Calculated properties

[LDA] InLiO [P4/mmm], (110) surface, 4.1 Å film: work function = 4.04 eV
[PBEsol] HfGa2 [I4_1/amd]: density of states within about 0.4 eV of the Fermi level = 0.309 states/eV per atom
[LDA] MgAuGa [P31m], Au-site Ag (next to 6 Ga and 3 Mg), on 1 of 9 sublattice sites: density of states within about 0.4 eV of the Fermi level = 0.281 states/eV per atom
[PBEsol] sidorenkite (Na3MnCPO7): largest spin moment on one atom = 4.375 μB
[SCAN] ScAlN2 [P-6m2], (11-20) surface, 7.0 Å film: ionization potential = 3.50 eV
[PBEsol] LiAlO2 [P41212], (001) surface, 9.4 Å film: ionization potential = 6.36 eV
[PBEsol] ordered Ge0.5Si0.5O2 [P2_1]: static dielectric constant = 4.8
[PBE0@PBE] BiSbSTe2 [C2/m], sheet, 2 layers: theoretical smallest direct gap = 1.301 eV
[PBE+D3(BJ)] TaWS4 [Pmma], sheet, 4 layers: theoretical band gap = 0.00 eV
[HSE06@PBE] SnO2 [P-3m1], sheet, 2 layers: theoretical smallest direct gap = 4.049 eV [measured: bulk SnO2 (rutile, P42/mnm): band gap = 3.59 eV]
[SCAN] CoAlO3 [R-3], (10-11) surface, 7.9 Å film (remark: doubtful: it includes the strain energy of another functional's geometry): surface energy = 2.98 J/m²
[MACE-MPA-0 (machine-learned potential)] MgZn5O6 [P3m1], Zn-site Ga (site 2 of 5), on 1 of 15 sublattice sites: substitution energy = -0.30 eV
[HSE03] ilmenite-type NaNbO3 [R-3], (10-11) surface, 17.9 Å film: electron affinity = 2.38 eV
[PBEsol] Ag2AlF5 [P4/mmm]: theoretical band gap = 1.59 eV
[PBEsol] PtHg2 [P4/mmm], Pt-site Ni, on 1 of 8 sublattice sites: substitution energy = 0.35 eV
[PBE] γ-LiFeO2 [I41/amd], (001) surface, 4.2 Å film (remark: not the ground state): net magnetic moment = 1.07 μB per atom
[PBE] 3C-silicon carbide [F-43m], (110) slab, 6.2 Å film with H-terminated surfaces: ionization potential = 5.17 eV
[r2SCAN] PdNiGaAs [Pmn2_1]: formation energy = -0.40 eV per atom
[PET-OMat-S (machine-learned potential)] MgSnAs2 [R3m]: formation energy = -0.26 eV per atom
[HSE06@PBE] TaNbO5 [P2_1/m], (010) slab, 9.6 Å thick layer: electron affinity = 3.36 eV
[PBEsol] TaAsP [C2/m], (100) slab, 8.0 Å thick layer: surface energy = 1.62 J/m²
[PBE+D3] ordered Cs0.5K0.5Ag2Cl2I0.5Br0.5 [Pm], neutral O at an interstitial site, 24-atom cell, chemical potentials of the pure elements (remark: doubtful: it includes the strain energy of another functional's geometry): formation energy = 0.84 eV
[revPBE+D3(BJ)] ordered Mg0.5Zn0.5S0.5Se0.5 [P3m1], (11-20) slab, 12.1 Å thick layer: theoretical smallest direct gap = 2.463 eV
[PET-OMAD-S (machine-learned potential)] cadmium tin phosphide [P3m1], (11-20) slab, 6.2 Å thick layer: surface energy = 0.56 J/m²
[PBE] ordered Cd0.5Zn0.5Te [P3m1], (11-20) slab, 9.0 Å thick layer: theoretical band gap = 1.74 eV
[PBE] ordered PtGe0.5Si0.5 [P2_1/m], (010) slab, 5.5 Å thick layer: density of states within about 0.2 eV of the Fermi level = 0.491 states/eV per atom
[PBEsol] HfSnSe4, atomically thin sheet: density of states within about 0.4 eV of the Fermi level = 0.224 states/eV per atom
[PBE+D3(BJ)] BiSbS3 [R3m]: lattice constant a = 3.946 Å, lattice constant c = 27.29 Å, density = 5.780 g/cm³, mean distance to the nearest neighbour = 2.735 Å, mean spacing of the layers = 9.095 Å
[PBE] ordered Cs0.5Rb0.5O [Imm2], (100) slab, 4.2 Å thick layer: ionization potential = 1.93 eV
[HSE06] PbHfS3 [Pnma], (010) surface, 7.6 Å film: ionization potential = 6.84 eV
[PBE+D3(BJ)] ordered Ga0.25Al0.75As0.75Sb0.25 [Cm], (010) slab, 10.2 Å thick layer: electron affinity = 4.47 eV
[PBE] PdPt2Ni [Pmmm], (110) surface, 4.5 Å film: density of states within about 0.2 eV of the Fermi level = 1.785 states/eV per atom, spin polarisation near the Fermi level = -46.23 %, largest spin moment on one atom = 0.904 μB